DFT results

In experiments on CaAu5 (AuBe5 type, F-43m), the band gap is 0 eV (a metal, no gap).
Task: estimate the MS-B86bl result for intermetallic CaAu5 in P6/mmm.
Answer: calculated band gap 0.00 eV

Q: What does M06-2X give for magnesium cadmium zinc oxide (MgCdZn2O4) in I-4m2 (+3% (001) biaxial strain)?
A: The calculated band gap is 5.77 eV.

Q: What does HSE06 give for intermetallic LuIr in P6_3/mmc (+2.4% strain along the [0001] axis, no transverse cell relaxation)?
A: The calculated band gap is 0.00 eV.

Q: What does r2SCANh give for dibarium stannate in Fddd?
A: The calculated band gap is 4.08 eV.